Formula; Symmetry; System; Functional; Remark; Substitution energy E_sub [eV]
β-TiBr3; -; tin-on-titanium substitution, substitution level 1/6; GGA-PBE; doubtful: it includes the strain energy of another functional's geometry; 2.0
Pb3ZrTi2O9; Cmm2, No. 35; aluminum-on-titanium substitution, substitution level 1/4; GGA-PBEsol; doubtful: it includes the strain energy of another functional's geometry; 3.1